Calculated properties

compound & system & method & remark & result \\
\hline
hydroxylated rutile SnO2(110) with 4.7 terminal and 4.7 bridging OH groups per nm² & reaction O-InMe2* + H2O → O-InMe(OH)* + CH4 (co-reactant's ligand exchange; following O-H* + InMe3 → O-InMe2* + CH4; the grafted In is bonded to one O and one OH of the surface), 1.29 nm² cell & transition-state theory on HSE06-D3(BJ)//r²SCAN+rVV10 & r2SCAN+rVV10 missed its lab check on barriers; a lower path may exist; sensitive to the slab's thickness & log10 of the rate constant of crossing the barrier in s⁻¹ (from the adsorbed state, 300 °C) 3.6; log10 of the rate constant of crossing the barrier in s⁻¹ (from the adsorbed state, 400 °C) 5.1 \\
aluminum-doped Hf0.5Zr0.5O2 in the polar Pca2_1 phase, Al on 6.25% of cation sites with compensating V_O on 1.56% of O sites & (111) film at -1% biaxial strain, one quasi-random Hf15Zr15Al2O63 cell & r²SCAN+rVV10 & - & volume per cation site 32.89 Å³; mean polar displacement of the anions from their fluorite sites 0.234 Å; mean in-plane stress (positive if tensile) -3.4 GPa \\
α-cristobalite SiO2(101) with 4.9 single silanols per nm² & reaction O-H* + AlMe3 → O-AlMe2* + CH4 (first ligand exchange), 1.63 nm² cell & transition-state theory on rev-vdW-DF2//r²SCAN+rVV10 & r2SCAN+rVV10 missed its lab check on barriers & log10 of the rate constant of crossing the barrier in s⁻¹ (from the adsorbed state, 400 °C) 10.3 \\
elementary step CH2C(CH2)CO* + * → CH2CCH2* + CO* on Ru(10-11) & - & optB88-vdW//rev-vdW-DF2 & the same calculation in rev-vdW-DF2 missed its lab check & activation barrier from the adsorbed reactant 0.53 eV \\
CH3CH2C_ads → CH3CHC_ads + H_ads on silicon-terminated tetragonal MoSi2(112) & - & RPBE//rev-vdW-DF2 & not checked against measurements; the surface itself rearranges & reaction energy (each species adsorbed separately) 0.25 eV \\
clean Pt(111) surface & MoO2Cl2 adsorbed on a full inhibitor layer of acetylacetone (enol) (bound by Hacac → C5H7O2* + ½ H2; 2.4 per nm²), 1.67 nm² cell & transition-state theory on optB88-vdW//r²SCAN+rVV10 & not checked against measurements; with estimated vibrations & Arrhenius activation energy of molecular desorption (400 °C) 0.71 eV; log10 of the rate constant of molecular desorption in s⁻¹ (250 °C) 10.5; log10 of the rate constant of molecular desorption in s⁻¹ (400 °C) 12.0; log10 of the rate constant of molecular desorption in s⁻¹ (550 °C) 13.0 \\
bare TiN(100) & reaction Ru(EtCp)(dmpd) → Ru(EtCp)* + dmpd* (Ru(EtCp)(dmpd) = (2,4-dimethylpentadienyl)(ethylcyclopentadienyl)ruthenium) at a full inhibitor layer of acetylacetone (enol) (bound by Hacac → C5H7O2* + ½ H2; 3.4 per nm²), less one molecule per cell,, 1.78 nm² cell & r²SCAN+rVV10 & not checked against measurements; from a constrained structure, not a true saddle & transition-state energy (relative to the separated reactants) 4.39 eV; shift of the transition-state energy by the inhibitor (inhibited less uninhibited surface, each at its best site) 4.30 eV \\
Cu_W substitutional defect in amorphous WSi2 & mean over sites & RPBE on r²SCAN geometries & not checked against measurements; a learned potential made the glass; sites were chosen for an easy hop of the host's atom & barrier to hop into a neighbouring W vacancy 0.66 eV \\
HBr adsorbed on bare Rh(111) & coverage 1.01 per nm², intact & r²SCAN+rVV10 & at best metastable, as a reacted form is lower in r2SCAN+rVV10 & shortest bond from adsorbate Br to surface Rh 2.57 Å; largest change in Br-H bond length on adsorption 0.021 Å \\
Si(100)-(2×1), with one Cl on each dimer atom versus methylated amorphous SiO2 (a model of SiOCH), with 2.8 Si-CH3 and 1.4 OH per nm² & initial uptake of tricarbonyl(2,3-dimethylbutadiene)ruthenium with no inhibitor, precursor at 10 Pa & transition-state theory on r²SCAN+rVV10 (no better than guessing on published processes) & this method missed its lab check on sticking probabilities; first steps on ideal surfaces, not a film's selectivity; one patch of a glass that a learned potential made; the slab may have a lower form; this approach missed its lab check on selectivity; uptake on Cl-terminated Si may be too low; uptake on SiOCH may be too low & log10 of the uptake rate on Cl-terminated Si over that on SiOCH (150 °C) -7.1 \\
Si-H bond breaking by aqueous HF2⁻ etchant on silicon (SiH2(SiH3)-H cluster model) & 3 further explicit waters, etchant at 1 mol/L, associative path & ωB97M-V/C-PCM//B3LYP-D4 & this method missed its lab check & Gibbs energy barrier at 25 °C (largest rise from the reactants or any minimum reached first) 75.9 kJ/mol; log10 of the Eyring rate per bond in s⁻¹ (25 °C, 1 mol/L of etchant) -0.5 \\
hydrogenated silicon nitride glass (SiN:H, H atomic fraction 20%) represented by Si44N62H26 & one triplet O2 molecule, at one cell's bottleneck, in a ring of 9 Si and 9 N atoms, centred 1.79 Å from the nearest atom of the undisturbed glass, closest contact O to H 1.99 Å & r²SCAN+rVV10 & the glass is a bond-switching model; the search can miss sites where the gas takes an electron or reacts; for the intact gas, which may also react with the glass & length of the hop over the barrier 1.9 Å; largest net move of an atom of the glass in the hop over the barrier 1.1 Å; barrier of that single hop from its shallower side (at coarser settings) 0.02 eV; barrier of that single hop from its deeper side (at coarser settings) 0.35 eV \\
a 2-atom Ru cluster on monolayer 1T-HfS2 & lowest form found, unreacted with the surface & r²SCAN+rVV10 & this method missed its lab check; a much lower form may have been missed; rests on an intact structure that is metastable against reacting with the surface & binding energy per atom against isolated adatoms (positive if bound) -0.44 eV; energy to detach one atom as an isolated adatom -0.89 eV; energy per atom relative to the bulk metal 2.58 eV; binding energy per atom against free atoms (positive if bound) 4.09 eV \\
an isolated pair of neutral Ag and Pb atoms & lowest electronic state found, head-on collision, by centre-of-mass energy & scalar-relativistic CCSD(T) & not checked against measurements & distance of closest approach (at 300 eV) 1.022 Å \\
gaseous Ti(SiH3)Cl3 & name: trichloro(silyl)titanium & ωB97M-V//ωB97X-D3(BJ) & not checked against measurements & vertical ionization energy 9.78 eV; adiabatic ionization energy (the cation is rearranged) 7.64 eV; vertical electron affinity 2.21 eV; adiabatic electron affinity 2.83 eV; anion vertical detachment energy 3.26 eV \\
amorphous In-Ga-Zn oxide (In:Ga:Zn = 2:1:1) & Zn atom (neighbours O at 1.91, 1.95 and 2.02 Å; H at 1.72 Å; nearest metal Zn at 2.98 Å; 1.72 Å from the defect) at an O vacancy holding two H (charge +2; as one H on metal and a hydroxyl; the missing O was bonded to 1 In, 1 Ga and 2 Zn; nearest metals In at 1.8 Å, Zn at 2.0 Å, Zn at 2.2 Å, Ga at 2.4 Å and Zn at 3.6 Å) & r2SCAN & such values missed their lab check; a learned potential made the glass & quadrupole coupling C_Q of ⁶⁷Zn -26.6 MHz; field-gradient asymmetry η 0.75 \\